Computed values

Crystal, Space group, System, Functional, Energy relative to the unstrained cell [meV/atom], "Mean in-plane stress, positive in tension [GPa]"
Fe5Cr3, Cmmm, +2% biaxial strain in the (001) plane, MEAM (force field), 2.819, 1.641